Calculated properties

With SCAN, we obtain for cubic Sb2Pb2O7 (+2% uniaxial strain along [110]) (remark: doubtful: the cells may differ in a second way, such as a distortion that only some of them made, so their differences needn't come from the stated change) an average DOS within approximately ±0.4 eV of the Fermi level of 0.187 states/eV per atom.